Simulation summary

hexagonal ordered Mg<sub>0.5</sub>Hg<sub>0.5</sub>O (P6<sub>3</sub>/mmc, hexagonal); PBEsol; formation energy: -1.60 eV/atom
rhombohedral Cd<sub>3</sub>Sn<sub>2</sub>S<sub>2</sub>Te<sub>3</sub> (R-3m, rhombohedral); HSE06 (remark: doubtful: it includes the strain energy of another functional's geometry); formation energy: -0.36 eV/atom
tetragonal Al<sub>5</sub>AgPd<sub>4</sub> (P4/mmm, tetragonal); PET-OMat-S (machine-learned potential); formation energy: -0.71 eV/atom
Na2BiInTe4 (P2/m); MACE-MPA-0 (machine-learned potential); formation energy: -0.56 eV/atom